Calculated properties

| crystal | case | functional | remark | highest energy on the proposed pathway, relative to the vapour-phase reactant [eV] |
|---|---|---|---|---|
| dissociation of adsorbed AlI3 into adsorbed AlI2 and I on PF3-precovered Al/Rh-terminated RhAl(110) (3.0 PF3/nm²) | 1.01 nm² cell | r²SCAN+rVV10//rev-vdW-DF2 | the same calculation in rev-vdW-DF2 missed its lab check on clean surfaces' barriers; the layer rearranges into a higher form than its reference, and a lower one may exist; no saddle, as the path falls straight to the products | -2.95 |